Calculated properties

ErKO2 (R-3m, No. 166), interstitial hydrogen atom, in the growth regime where the defect forms most readily by r2SCAN with HSE06 band edges -> defect formation energy ΔHD,q (q = +1, EF = EV) -1.34 eV, defect formation energy ΔHD,q (q = -1, EF = EV) 5.96 eV
SrAlF5 (P21/c), F vacancy, site 4e at 0.22 0.61 0.85, in the growth that favours it most by r2SCAN with HSE06 band edges -> defect formation energy ΔHD,q (q = +1, EF = EV) -5.84 eV, defect formation energy ΔHD,q (q = 0, EF = EV) 1.83 eV, defect formation energy ΔHD,q (q = -1, EF = EV) 10.07 eV